Calculated properties

Calculations on TlCoMnCl6 (space group P1) with r2SCAN+U+rVV10 yield a hole mass (at 20° from c) of 0.76 m_e, a hole mass (at 9° from b) of 1.2 m_e and a hole mass (at 18° from the normal to the bc plane) of 1.5 m_e. With r2SCAN+U, we obtain for Tl3WF6 (space group C2/m) a hole mass (at 20° from the normal to the ab plane) of 2.8 m_e, a hole mass (along b) of 8.9 m_e and a hole mass (at 20° from a) of 9.0 m_e. With r2SCAN+rVV10, we obtain for ordered CaTe0.75Se0.25 (space group Cmmm) a hole mass (along c) of 0.41 m_e, a hole mass (along b) of 0.71 m_e and a hole mass (along a) of 0.75 m_e. Calculations on TlPb2BrCl4 (space group C2/m) with r2SCAN+rVV10 yield a hole mass (along b) of 0.93 m_e, a hole mass (at 5° from a) of 1.1 m_e and a hole mass (at 5° from the normal to the ab plane) of 3.5 m_e. With r2SCAN meta-GGA, we obtain for Mg2ZnWN4 (space group I-42m) a hole mass (in the ab plane) of 1.2 m_e and a hole mass (along c) of 2.4 m_e. With r2SCAN+U, we obtain for HfV2F8 (space group C2/m) a hole mass (along c) of 2.6 m_e. With r2SCAN+U, we obtain for Sr2Co(BO3)2 (space group C2/m) a hole mass (along a) of 3.6 m_e, a hole mass (along b) of 8.1 m_e and a hole mass (normal to the ab plane) of 27 m_e. With r2SCAN+rVV10, we obtain for Sr2YbSbBr3 (space group P4/mmm) a hole mass (along c) of 14 m_e. With r2SCAN meta-GGA, we obtain for NaCu2AsSe4 (space group I-42m) a hole mass (in the ab plane) of 0.86 m_e and a hole mass (along c) of 0.64 m_e. Calculations on NaAgPuSe3 (space group Cmcm) with r2SCAN+rVV10 yield a hole mass (along c) of 0.78 m_e and a hole mass (along a) of 3.9 m_e. Calculations on Sn4GeSe6 (space group Cc) with r2SCAN+rVV10 yield a hole mass (along a) of 0.18 m_e, a hole mass (normal to the ab plane) of 1.6 m_e and a hole mass (along b) of 3.7 m_e. Calculations on Cs5Au4Br (space group Immm) with r2SCAN meta-GGA yield a hole mass (along a) of 0.77 m_e, a hole mass (along b) of 0.82 m_e and a hole mass (along c) of 5.3 m_e. With r2SCAN+rVV10, we obtain for Ag(C8H6ON4S)(PF6) (space group Cm) a hole mass (along b) of 1.2 m_e, a hole mass (at 2° from a) of 1.5 m_e and a hole mass (at 2° from the normal to the ab plane) of 12 m_e. Calculations on BaSrOTe (space group P4/nmm) with r2SCAN+rVV10 yield a hole mass (in the ab plane) of 7.4 m_e and a hole mass (along c) of 0.31 m_e. Calculations on RbNiBr3 (space group P6_3/mmc) with r2SCAN+U+rVV10 yield a hole mass (in the ab plane) of 1.8 m_e and a hole mass (along c) of 6.4 m_e. Calculations on CuSbTe2 (space group Pnma) with r2SCAN+rVV10 yield a hole mass (along b) of 0.76 m_e, a hole mass (along c) of 1.0 m_e and a hole mass (along a) of 1.2 m_e. Calculations on CsNaWS4 (space group P2_1/m) with r2SCAN+rVV10 yield a hole mass (along b) of 0.68 m_e, a hole mass (along a) of 3.1 m_e and a hole mass (normal to the ab plane) of 39 m_e. Calculations on Rb2NpS4 (space group I4/mmm) with r2SCAN+rVV10 yield a hole mass (in the ab plane) of 1.1 m_e and a hole mass (along c) of 1.2 m_e. Calculations on CsZnRuF6 (space group Imma) with r2SCAN meta-GGA yield a hole mass (along b) of 2.5 m_e. Calculations on Bi2SnSe4 (space group Cmcm) with r2SCAN+rVV10 yield a hole mass (along a) of 0.22 m_e, a hole mass (along b) of 0.46 m_e and a hole mass (along c) of 1.2 m_e. Calculations on PbAc2MgO6 (space group P2_1/c) with r2SCAN meta-GGA yield a hole mass (along b) of 1.2 m_e, a hole mass (at 21° from [101]) of 1.3 m_e and a hole mass (at 14° from [10−1]) of 2.4 m_e. With r2SCAN meta-GGA, we obtain for Ba2Cu2SeSF2 (space group P4mm) a hole mass (in the ab plane) of 0.77 m_e. With r2SCAN+U, we obtain for CeNi(PO4)2 (space group P-3m1) a hole mass (in the ab plane) of 2.1 m_e and a hole mass (along c) of 4.9 m_e. Calculations on Sr2PbSnSe4 (space group P2/m) with r2SCAN+rVV10 yield a hole mass (at 3° from the normal to the ab plane) of 0.36 m_e, a hole mass (at 3° from a) of 0.47 m_e and a hole mass (along b) of 0.49 m_e. Calculations on Mg(HF2)2 (space group Fddd) with r2SCAN meta-GGA yield a hole mass (along b) of 4.2 m_e, a hole mass (along a) of 7.1 m_e and a hole mass (along c) of 12 m_e. With r2SCAN meta-GGA, we obtain for K2Te2O5 (space group P2_1/c) a hole mass (along b) of 2.0 m_e, a hole mass (along [101]) of 2.2 m_e and a hole mass (at 20° from [10−1]) of 4.2 m_e. Calculations on BaTaAsO6 (space group P312) with r2SCAN meta-GGA yield a hole mass (in the ab plane) of 2.9 m_e and a hole mass (along c) of 1.4 m_e. With r2SCAN+rVV10, we obtain for CsYBe2Br8 (space group R-3) a hole mass (in the ab plane) of 4.3 m_e. Calculations on C18H14ClP (space group P-1) with r2SCAN+rVV10 yield a hole mass (at 12° from [1−10]) of 10 m_e, a hole mass (at 19° from [110]) of 22 m_e and a hole mass (at 10° from c) of 31 m_e. Calculations on Tl2PtI4 (space group P4/mmm) with r2SCAN+rVV10 yield a hole mass (in the ab plane) of 0.71 m_e and a hole mass (along c) of 0.35 m_e. Calculations on PbBiFeTiO6 (space group Imm2) with r2SCAN+U yield a hole mass (along b) of 0.42 m_e, a hole mass (along a) of 0.81 m_e and a hole mass (along c) of 11 m_e. With r2SCAN+rVV10, we obtain for C11H7ClFN3O (space group Cc) a hole mass (along c) of 3.2 m_e and a hole mass (along b) of 3.5 m_e.